First-principles data

Within DFT-r2SCAN, BeCo2Si2 (P-4c2) is found to have a heat of formation of -0.23 eV per atom.
CdRbBr3 (Pnma) was studied in an optimally tuned hybrid with spin-orbit coupling, where its theoretical E_gap equals 5.87 eV.